* monoclinic HfO2(-111):S (0.8 S per nm² in place of O, initially bare), recoil ejection of Hf from the surface, out-of-plane outward kick to Hf, surface bonds 5 Hf-O and 1 Hf-S, 1.13 Å below the highest atom, 1.31 nm² cell, T 0 K: r2SCAN meta-GGA mean length of its Hf-O bonds to the surface before the kick 2.10 angstrom, hafnium–sulfur bond length to the surface before the kick 2.65 angstrom, q(Hf) of the kicked atom (Bader partitioning, before recoil) 2.54 e, average Bader charge on the bonded O neighbours prior to recoil -1.29 e, average Bader charge on the bonded S neighbours prior to recoil -1.20 e